NbMo2 (P-3m1), +1.5% shear deformation between [1-100] and [0001]; GGA-PBE (remark: without LO-TO splitting); highest-frequency Γ mode without LO–TO splitting 233 1/cm
ordered In0.5Ga0.5P0.5As0.5 (I212121), ε_[010] = -1.5%, uniaxial; GGA-PBEsol; directionally averaged hole effective mass (harmonic mean) 0.072 m_0; E_strained − E_unstrained 1.131 meV/atom; σ (uniaxial, tension positive) -0.959 GPa
ordered AgSe0.5Te0.5 (R-3m); PET-OMat-S (machine-learned potential); Voigt–Reuss–Hill shear modulus 17.22 GPa; Young's modulus E in the Hill approximation 47.43 GPa; C11 83.82 GPa; C12 47.48 GPa; C13 59.35 GPa; C33 82.12 GPa
AuZn2Sn2 (Ccc2); GGA-PBE; V/N 22.0 A^3/atom
Hg2MgSTe2 (Imm2); GGA-PBEsol (remark: without LO-TO splitting); highest-frequency Γ mode without LO–TO splitting 323 1/cm
ZrTaSi4 (P2); MACE-MPA-0 (machine-learned potential); B0 192 GPa
KAlHf2S5O (Amm2); GGA-PBE; V/N 22.9 A^3/atom
GaSe, sheet, ε_biax = -1% in plane; r²SCAN; ionization potential (IP) 6.10 eV
HfMnCuP (I41/amd); GGA-PBE; E_f -0.58 eV per atom
Mn2CoNi (Pmmm), +1.5% equibiaxial strain in (100); MEAM (force field); V/N 11.7 A^3/atom
ZnPbO2 (P4mm), ε_[110] = +0.8%, uniaxial; HSE06@PBE; calculated bandgap 2.87 eV
HgZnGaSb2 (P2/m); DFT-LDA; V/N 24.2 A^3/atom
ordered SnS1.5Se0.5 (Pmc21), ε_[010] = +1.2%, uniaxial; PBE+D3(BJ) (remark: doubtful); directionally averaged hole effective mass (harmonic mean) 0.800 m_0
ZnTe (P6422), +0.75% biaxial strain in the (0001) plane; GGA-PBEsol; lattice strain perpendicular to the (0001) planes -0.647 %
ScBa2NbO6 (P4/mmm), under biaxial strain of +4.5% in the (001) plane, other dimensions fixed; B3LYP+D3(BJ)-ATM; calculated bandgap 2.11 eV
ordered W0.25Mo0.75Se1.25Te0.75 (P3m1); AM05 (remark: doubtful); electron effective mass 0.70 m_0
PtCu3Al6 (Pm), ε_[001] = +2%, uniaxial; GGA-PBEsol; length of lattice vector a 5.003 Å; cell length b 4.115 Å; unit-cell parameter c 7.310 Å; crystal density 6.041 g/cm³; mean NN distance 2.467 Å; shortest Pt–neighbor distance in the first coordination shell 2.473 Å
La2CuAl (P4/mmm), ε_[001] = -1%, uniaxial; vdW-DF-cx; calculated bandgap 0.00 eV
Pt2GeSi (Pmma); GGA-PBEsol (remark: doubtful); D(E) averaged from about 0.2 eV below to about 0.2 eV above EF 0.168 states/eV per atom
TiO2 (P42/nmc), with the lattice vectors of HfO2; HSEsol; calculated lowest direct band-gap energy E_dir 3.492 eV [lab value: unstrained TiO2 (anatase, I41/amd): smallest direct gap 3.5 eV]
CuPt-ordered In0.5Ga0.5As (R3m), under biaxial strain of +2% in the (0001) plane, other dimensions fixed; GGA-PBE; E_strained − E_unstrained 8.266 meV/atom; average in-plane normal stress (+ tensile, − compressive) 2.342 GPa
KScTi2O6 (P4/mmm); MACE-MPA-0 (machine-learned potential); lowest q = 0 optical phonon frequency ν_opt (minus sign if imaginary) -279.7 1/cm
ordered WS1.5Se0.5, sheet, uniaxial strain of +1% parallel to the shortest primitive vector; DFT-LDA (remark: doubtful); electron affinity 3.81 eV
PbTaCSn (P3m1); PET-OMat-S (machine-learned potential); V/N 21.6 A^3/atom